Calculated properties

formula & space group & case & functional & remark & result \\
\hline
rocksalt AlN co-doped with 4.17% Hf on the cation sublattice and 4.17% C on the anion sublattice & - & stress-free, one quasi-random Al46Hf2C2N46 cell & HSE06 on r2SCAN+rVV10 geometries & the same calculation in r2SCAN+rVV10 missed its lab check & relative energy (wurtzite phase = 0) 293.2 meV per formula unit \\
layered hexagonal (held flat) AlN with B on 2.08% of the cation sites & - & stress-free, one quasi-random Al47BN48 cell & HSE06 on r2SCAN+rVV10 geometries & not checked against measurements & relative energy (wurtzite phase = 0) 235.7 meV per formula unit \\
gaseous B(NMe3) & - & name: (trimethylamine)boron & ωB97M-V//ωB97X-D3(BJ) & - & proportion of B 2p character in the vertically ionised molecular orbital 90 %; ionized-orbital character not attributable to occupied free-atom shells (vertical ionization) 5 %; √⟨r²⟩ of the orbital emptied upon vertical ionization 1.6 Å \\
Si DB backed by three O atoms near the Si(110)/SiO₂ interface & - & 4.3 Å into the amorphous SiO2 from interface 2, total charge 0, reaction: Si• + H2 → Si-H + H & LC-ωPBE & one path at one site in one model; the products have a lower arrangement; the same calculation in HSE06 missed its lab check & final-state energy relative to the isolated neutral dangling bond and gas-phase H₂ 0.49 eV \\
cubic Y₂O₃ & - & Liᵢ migration, path: the lowest for long-range travel, charge +1 & DFT-HSE06 & not checked against measurements & migration barrier 0.89 eV; migration volume (positive if pressure raises the barrier) -2.7 Å³; rate of change of the diffusion barrier with equibiaxial tensile strain in the (001) plane 26 meV/%; lower limit over orientations of the slope of hopping barrier versus tensile strain, uniaxial loading along [110] -3 meV/%; highest change in migration barrier per unit tensile strain over all orientations, uniaxial stress along [110] 24 meV/% \\
reaction Ru(CO)* → Ru* + CO* on Ru(0001) precovered with 9.8 CO per nm² & - & 1.02 nm² cell & optB88-vdW//rev-vdW-DF2 & the same calculation in rev-vdW-DF2 missed its lab check on clean surfaces' barriers; only an estimate, as no saddle converged & coverage-induced shift of the transition-state energy from its clean-surface value, both relative to the gas phase 0.87 eV \\
gas-phase dissociation BHEt2 → BHEt + C2H5 & - & - & PBE0-D3(BJ)//ωB97X-D3(BJ) & not checked against measurements & dissociation energy at 0 K 4.15 eV \\
Ta2OsB2 & P4/mnc & r2SCAN structure & DFT-PBEsol & - & Fermi velocity averaged over the Fermi surface 3.60 ×10⁵ m/s \\
amorphous Nb2O5 & - & one H2 molecule & transition-state theory on rev-vdW-DF2 on r2SCAN+rVV10 geometries & not checked against measurements; a learned potential made the glass; uncertain by an order of magnitude or more; a real film may be far more permeable & log10 permeability in mol/(m s Pa) at 25 °C (dilute-gas limit, median of 5 cells) -27.9; log10 permeability in mol/(m s Pa) at 200 °C (dilute-gas limit, median of 5 cells) -22.4; log10 permeability in mol/(m s Pa) at 400 °C (dilute-gas limit, median of 5 cells) -19.7 \\
NH₂/NH-terminated β-Si₃N₄(0001) (6.0 NH₂ nm⁻², 6.0 NH nm⁻²) & - & reaction N-H* + SiH2(NEt2)2 → N-SiH2(NEt2)* + HNEt2 (first ligand exchange), 1.50 nm² cell & ωB97M-V//r2SCAN+rVV10 with a CCSD(T) cluster correction & not checked against measurements & energy of adsorption before reaction, with negative values for bound states -0.71 eV; ΔE_rxn from the separated reactants to the separated products -0.51 eV; pre-desorption reaction energy, from separated reactants to adsorbed products -0.86 eV; desorption energy of the gaseous product 0.35 eV \\
alpha-Al₂O₃ & - & molybdenum at the aluminum position, in its lowest form at each charge & DFT-r2SCAN & not checked against measurements & relaxation volume ΔV_rel of the +1 charge state, Fermi energy at the valence band edge 8.3 Å³; defect relaxation volume in charge state +1 at EF = E_CBM 16.3 Å³ \\
gas-phase reaction Ag(iPr-amd) + H2O → Ag(OH) + HiPr-amd & - & iPr-amd: N,N'-diisopropylacetamidinato & PBE0-D3(BJ) & - & size of the imaginary frequency along the reaction coordinate at the transition state 704 1/cm; O-H distance of the breaking bond at the TS 1.159 Å; Ag-N distance of the breaking bond at the TS 2.979 Å; dTS(N-H), forming bond 1.357 Å; dTS(Ag-O), forming bond 2.221 Å \\
monoclinic HfO₂ & - & copper at the hafnium position, net spin 2 μB at charge -1 and 1 μB at charge -2, in a metastable form at charge -2 & DFT-HSE06 & the spin is unsure; such values missed their lab check & reorganisation energy λ for q = -1, starting at the q = -2 equilibrium geometry 0.91 eV; Huang–Rhys factor for lattice relaxation after the charge-state change -2 → -1, evaluated in charge state -1 20; accepting-mode phonon energy ħΩ for charge state -1, along the -1/-2 configuration coordinate 37 meV; reorganisation energy λ for q = -2, starting at the q = -1 equilibrium geometry 0.98 eV; Huang–Rhys factor for lattice relaxation after the charge-state change -1 → -2, evaluated in charge state -2 22; accepting-mode phonon energy ħΩ for charge state -2, along the -1/-2 configuration coordinate 37 meV \\
thermal ALD of CoAl on Al/Co-terminated CoAl(110) from CoCp(CO)2, then Al(N(CH3)2)3, then H2 & - & doses: 10 Pa for 2 s then 100 Pa for 10 s then 100 Pa for 10 s, with 5 s purges & a mean-field microkinetic model on optB88-vdW//rev-vdW-DF2 (worse than guessing on published processes) & this model missed its lab check; the model has no sink for the precursor's carbon, so any that stays limits growth; no growth of CoAl, with solid AlN favoured; that may be false, as this functional puts deposition too far uphill & net per-cycle Al growth at 200 °C 0.00 atoms/nm²; net per-cycle Co growth at 200 °C 0.00 atoms/nm² \\
LuRh & Pm-3m & r2SCAN structure & DFT-r2SCAN & - & ρ₀λ figure of merit in the constant-mean-free-path approximation 15.0 ×10⁻¹⁶ Ω m² \\
gaseous Co(CO)2 & - & name: dicarbonylcobalt & r2SCAN-D4//ωB97X-D3(BJ) & not checked against measurements; the double hybrid and the other functionals disagree & VEA 0.83 eV \\
wurtzite ZnO & P63mc & Na on Zn's site next to Si on Zn's site, charge +1, atom: O with 1 Si at 1.63 Å, 2 Zn at 2.07 to 2.09 Å and 1 Na at 2.26 Å, 1.6 Å from the defect & r2SCAN ΔSCF & such values missed their lab check & O 1s core-electron binding energy shift (ΔCEBE) relative to the pristine lattice 1.45 eV; initial-state contribution to the O 1s core-level shift relative to the perfect crystal 0.83 eV; final-state relaxation contribution to the O 1s BE shift from the perfect-lattice value 0.62 eV \\
isolated neutral Sn–Bi diatomic system & - & lowest electronic state found & scalar-relativistic r2SCAN & - & E(HOMO) at a distance of 1.5 Å -4.28 eV; E(HOMO) at a distance of 1.6 Å -4.62 eV; E(HOMO) at a distance of 1.8 Å -5.19 eV; E(HOMO) at a distance of 2 Å -5.65 eV; E(HOMO) at a distance of 2.2 Å -5.65 eV; E(HOMO) at a distance of 2.4 Å -5.36 eV \\
SO₂ on Ir(111) with one fcc-hollow O per four surface Ir atoms in a (2×2) arrangement & - & coverage 0.98 per nm², intact & r2SCAN+rVV10 & a bond of the surface opens & deformation energy of the substrate 2.41 eV; adsorbate contribution to the deformation energy 0.78 eV; ΔE_int of the deformed adsorbate and slab -5.07 eV; E_ads,nl (nonlocal dispersion part of the adsorption energy) -0.36 eV; change in zero-point energy upon adsorption 0.08 eV; highest harmonic ν̃ of the adsorbate 871 1/cm \\
zinc-blende SiGe & - & hydrogen-vacancy pair (Hᵢ–V_Si), an ordered alloy, charge -1, spin 1, about C3v symmetry, nucleus: H with 1 Ge at 1.53 Å, part of the defect, 2.71 Å from the atom with the most spin & r2SCAN on HSE06 geometries & - & isotropic component of the ¹H hyperfine tensor -0.07 MHz; ¹H anisotropic hyperfine constant b (A∥ = a + 2b) 0.43 MHz; site spin magnetisation (Voronoi-cell integration) 0.065 electrons \\
the gas-phase dissociative ionization e⁻ + ZnMeBr → ZnBr⁺ + CH3 + 2 e⁻ & - & - & PBE0-D3(BJ)//ωB97X-D3(BJ) & not checked against measurements & reaction threshold energy from thermochemistry at 0 K 11.76 eV \\
the gas-phase dissociative ionization e⁻ + SiFCl2 → SiFCl⁺ + Cl + 2 e⁻ & - & - & B2GP-PLYP-D3(BJ)//ωB97X-D3(BJ) & not checked against measurements & reaction threshold energy from thermochemistry at 0 K 12.74 eV \\
beta-Ga₂O₃ & - & sulfur at the oxygen position, threefold (two octahedral Ga neighbors) O site, neutral, 1e20 defects/cm³, averaged over directions & r2SCAN + T-matrix and Boltzmann transport & this method missed its lab check & lattice thermal conductivity κL at 200 K 28.3 W m⁻¹ K⁻¹; lattice thermal conductivity κL at 400 K 12.7 W m⁻¹ K⁻¹; lattice thermal conductivity κL at 600 K 8.30 W m⁻¹ K⁻¹ \\
gas-phase silylation Ir(CH2CHCHCH2)Cp + SiH4 → Ir(CH2CHCHCH2)(SiH3) + CpH & - & - & ωB97X-D3(BJ) & - & newly formed Ir–Si bond distance in product 1 2.21 Å; Mayer bond order of the new Ir-Si bond in the first product 1.28; partial atomic charge (Hirshfeld) on Ir in product 1 -0.12 e; length of the newly formed H–C bond in the second product 1.11 Å; MBO(H–C) for the new bond in the second product 0.92 \\